DFT results

DFT (LDA) run on Cu3 S2 Se2 Ta1 in Cmm2, #35 (remark: doubtful: it includes the strain energy of another functional's geometry) finished: energy of mixing from Cu3TaS4 and Cu3TaSe4 in the P-43m structure = -4.367 meV/atom
PET-OMat-S+D3(BJ) (machine-learned potential) run on Cu3 S1 Se3 Ta1 in R3m, #160 finished: energy of mixing from Cu3TaS4 and Cu3TaSe4 in the P-43m structure = -2.946 meV/atom